Crystal & Symmetry & Case & Functional & Remark & Work function [eV] \\
\hline
Al₇Mg₂Ca₃ & - & (100) surface slab, with a thickness of about 14 Å, orientation given in the ordered crystal's own axes & DFT (LDA) & doubtful: a label or description may not fit the structure that was computed & 3.49 \\
monoclinic Al₃Cu₄Ir₃ & P2/m, #10 & (100) facet, 16.9 Å thick film & DFT-r2SCAN & - & 4.61 \\
rhombohedral Ni₉Ti₂Zr & R-3m, #166 & (0001) facet, 12.5 Å thick film & DFT-HSE06 & - & 4.85 \\
hexagonal AlCu₃Ti₂ & P6₃/mmc, #194 & (10-10) facet, 8.5 Å thick film & DFT-HSE06 & - & 3.81 \\
hexagonal CuNi & P6₃/mmc, #194 & (10-10) facet, 8.6 Å thick film & DFT-r2SCAN & doubtful & 4.84 \\
IrTi & - & (010) surface slab, t_film ≈ 8 Å, surface ∥ parent {110}_tet & rev-vdW-DF2 & - & 4.58 \\
PdRh & - & (0001) surface slab, approximately 9 Å in thickness, {0001}-oriented in the parent hexagonal frame, lithium in place of the outermost palladium & DFT-HSE06 & - & 3.43 \\
ZrYGe & - & (100) surface slab, thickness t ≈ 8 Å (ordered-cell indices), La substitution at the outermost Y sites & DFT-PBEsol & - & 3.08 \\
tetragonal Sc₂Ge & P4/nmm, #129 & (001) facet, 14.8 Å thick film & HSE03 & - & 3.12 \\
monoclinic Sc₃TeSe & P2₁/m, #11 & (010) facet, 7.8 Å thick film & DFT-PBEsol & - & 3.43 \\
TaMo2 & P4/mmm & (110) surface, 9.0 Å film & DFT-HSE06 & - & 4.57 \\
In2Sb2Se3Te3 & P1 & sheet, 1 layer & HISS & doubtful & 5.74 \\